Computed values

PET-OMAD-S (machine-learned potential) gives Nb$_{3}$VMo$_{2}$Al$_{2}$ (No. 5) a formation energy per atom of -0.19 eV/atom.
r2SCAN+D3(BJ) gives L12 VRh$_{3}$ a formation energy per atom of -0.42 eV/atom.
OFR2 gives KNa$_{2}$Ga$_{3}$Te$_{6}$ (No. 12) (remark: doubtful: it includes the strain energy of another functional's geometry) a formation energy per atom of -0.50 eV/atom.
r2SCAN gives TiNb$_{3}$Ni$_{4}$ (No. 107) a formation energy per atom of -0.21 eV/atom.
PBEsol gives Ni2AuZn (I-4m2) a formation energy per atom of -0.11 eV/atom.
PET-OMat-S (machine-learned potential) predicts that Mg6STeSe4 (C2/m) has a formation energy per atom of -1.17 eV/atom.
LDA predicts that In$_{2}$Ga$_{3}$P$_{5}$ (No. 5) (remark: doubtful: it includes the strain energy of another functional's geometry) has a formation energy per atom of -0.32 eV/atom.
PBEsol predicts that HfTiIr$_{4}$Zn$_{2}$ (No. 119) has a formation energy per atom of -0.60 eV/atom.
HSE06 predicts that silver indium selenide (AgInSe$_{2}$) (No. 33) has a formation energy per atom of -0.56 eV/atom. Measurements on AgInSe2 (I-42d) find a formation enthalpy of -241.8 kJ/mol.
PET-OMat-S (machine-learned potential) predicts that Au$_{6}$InBi$_{5}$ (No. 155) has a formation energy per atom of -0.07 eV/atom.
HSE06 predicts that Tl3CdBi (P21/m) has a formation energy per atom of 0.03 eV/atom.
PBEsol predicts that Pb5STeSe3 (Imm2, orthorhombic) has a formation energy per atom of -0.49 eV/atom.
PBEsol predicts that Sc2TiNi3 (P63/mmc) has a formation energy per atom of -0.46 eV/atom.
LDA gives Mn$_{3}$Fe$_{5}$ (No. 25) (remark: doubtful: it includes the strain energy of another functional's geometry) a formation energy per atom of -0.11 eV/atom.
PBEsol predicts that HfZrBi (Pnma) has a formation energy per atom of -0.30 eV/atom.
HSE06 gives MgBePb$_{2}$P$_{4}$ (No. 82) a formation energy per atom of -0.10 eV/atom.
PBEsol predicts that Ba$_{2}$Bi$_{2}$LiAgS$_{2}$Se$_{4}$ (No. 38) has a formation energy per atom of -1.08 eV/atom.
SOGGA predicts that copper metasilicate (CuSiO$_{3}$) (No. 51) (remark: not the ground state; doubtful: it includes the strain energy of another functional's geometry) has a formation energy per atom of -1.84 eV/atom.
r2SCAN predicts that CsSr2O6I (R3) (remark: doubtful: two programs disagree under PBEsol) has a formation energy per atom of -1.91 eV/atom.
PBEsol+D3(BJ) gives Cu2SnGeO6 (Pmm2) (remark: doubtful: it includes the strain energy of another functional's geometry) a formation energy per atom of -1.07 eV/atom.
optB88-vdW gives Co$_{2}$Sn$_{3}$ (No. 194) (remark: doubtful: it includes the strain energy of another functional's geometry) a formation energy per atom of 0.11 eV/atom.
PET-OMat-S (machine-learned potential) predicts that Ag$_{12}$CuAu (No. 65) has a formation energy per atom of 0.00 eV/atom.
r2SCAN+rVV10+SOC predicts that AlIn2GaP3Sb (Pm) has a formation energy per atom of -0.37 eV/atom.
PET-MAD-S 1.6 (machine-learned potential) predicts that RaWF6 (R-3m) has a formation energy per atom of -3.12 eV/atom.
r2SCAN predicts that Sr$_{2}$GaSbP (No. 11) has a formation energy per atom of -0.98 eV/atom.
HSE06 gives Ti$_{2}$In (No. 63) (remark: doubtful: it includes the strain energy of another functional's geometry) a formation energy per atom of -0.17 eV/atom.
MACE-MPA-0 (machine-learned potential) predicts that Y$_{2}$CuGa (No. 123) has a formation energy per atom of -0.44 eV/atom.
mBEEF predicts that Zr3TiMo4Ge4 (Pm) (remark: doubtful: it includes the strain energy of another functional's geometry) has a formation energy per atom of -0.61 eV/atom.
LDA predicts that BaSiF6 (Fm-3m) (remark: doubtful: it includes the strain energy of another functional's geometry) has a formation energy per atom of -3.67 eV/atom. Experiment gives BaSiF6 (R-3m) a formation enthalpy of -2894 kJ/mol (298 K).
HSE06 predicts that In$_{4}$Si (No. 2) has a formation energy per atom of 0.18 eV/atom.
PBEsol gives Ga6PAs5 (C2) a formation energy per atom of -0.33 eV/atom.
r2SCAN+D3(BJ) gives BaAuIn$_{3}$ (No. 107) a formation energy per atom of -0.61 eV/atom.